## polar orthorhombic (Pca21) Hf0.75Zr0.25O2 with Y on 12.5% of the cation sites and compensating vacancies on 3.12% of the O sites, stress-free, one quasi-random Hf21Zr7Y4O62 cell, uniform polarization reversal with the polar and spacer layers swapping roles
r²SCAN+rVV10 results
remark: not checked against measurements
switching barrier Eb: 46.4 meV per formula unit
energy offset of the reversed-polarization state from the starting state, without dopant migration: 42.4 meV per formula unit
spontaneous polarization Ps (half the switched charge along c): 41.6 μC/cm²

## polar orthorhombic (Pca21) Hf0.5Zr0.5O2 with Al on 6.25% of the cation sites and F on 3.12% of the anion sites, stress-free, one quasi-random Hf15Zr15Al2O62F2 cell, uniform polarization reversal through the tetragonal structure
r²SCAN+rVV10 results
remark: not checked against measurements; the tetragonal structure is distorted
switching barrier Eb: 58.8 meV per formula unit
energy offset of the reversed-polarization state from the starting state, without dopant migration: 24.4 meV per formula unit
spontaneous polarization Ps (half the switched charge along c): 47.5 μC/cm²

## Hf₀.₂₅Zr₀.₇₅O₂ (polar orthorhombic Pca2₁) doped with Y on 12.5% of the cation sublattice and charge-balanced by vacancies on 3.12% of O sites, unstressed, one Zr₂₁Hf₇Y₄O₆₂ SQS, uniform polarization inversion, polar → tetragonal → reversed polar
GGA-PBEsol results
remark: not checked against measurements; a more distorted form of the stress-free polar phase is lower
switching barrier Eb: 19.4 meV per formula unit
energy offset of the reversed-polarization state from the starting state, without dopant migration: -6.3 meV per formula unit
spontaneous polarization Ps (half the switched charge along c): 39.6 μC/cm²

## gadolinium- and silicon-doped Pca2_1 HfO₂ with the two dopants on 12.5% and 6.25% of the cation sites respectively and 3.12% of the O sites vacant for charge compensation, no applied stress, one quasirandom Hf₂₆Gd₄Si₂O₆₂ supercell, single-domain homogeneous reversal, Pbcm-mediated, O crossing from one side of the cation planes to the other
HSE06 on r²SCAN+rVV10 geometries results
remark: not checked against measurements; the polar phase is strongly distorted
switching barrier Eb: 218.5 meV per formula unit

## HfO₂:Y (Pca2₁, Y on 12.5% of cation sites, 3.12% of O sites vacant for charge balance), dopants filling adjacent (010) cation planes in turn, Hf₂₈Y₄O₆₂ simulation cell under stress-free conditions, homogeneous 180° switching through the Pbcm structure with oxygen crossing the metal-atom planes
r²SCAN+rVV10 results
remark: not checked against measurements
switching barrier Eb: 165.5 meV per formula unit
energy offset of the reversed-polarization state from the starting state, without dopant migration: 17.6 meV per formula unit
spontaneous polarization Ps (half the switched charge along c): 69.3 μC/cm²

## polar Pca2₁ phase of Hf₀.₅Zr₀.₅O₂ with 3.12 cat.% Al and 3.12 cat.% P, no applied stress, one quasirandom Hf₁₅Zr₁₅AlPO₆₄ supercell, single-domain homogeneous reversal, Pbcm-mediated, O crossing from one side of the cation planes to the other
HSE06 on r²SCAN+rVV10 geometries results
remark: not checked against measurements
switching barrier Eb: 188.1 meV per formula unit

## wz-GaN with a cation-site Gd concentration of 33.3%, (0001) layer, +3% biaxial strain, one quasi-random Ga₃₂Gd₁₆N₄₈ structure, lowest polarization-inversion path found with no constraint on the path, 48 formula units
GGA-PBEsol results
remark: not checked against measurements
switching barrier Eb: 45.4 meV per formula unit

## HfO₂ (polar orthorhombic Pca2₁) doped with Y on 6.25% of the cation sublattice and charge-balanced by vacancies on 1.56% of O sites, uniform switching through the tetragonal structure, (001) film, ε_biax = +1%, one quasirandom Hf₃₀Y₂O₆₃ cell
LDA results
remark: not checked against measurements; the tetragonal structure is no minimum here, so the path may pass by others
switching barrier Eb: 66.2 meV per formula unit
energy offset of the reversed-polarization state from the starting state, without dopant migration: 15.4 meV per formula unit
spontaneous polarization Ps (half the switched charge along c): 49.2 μC/cm²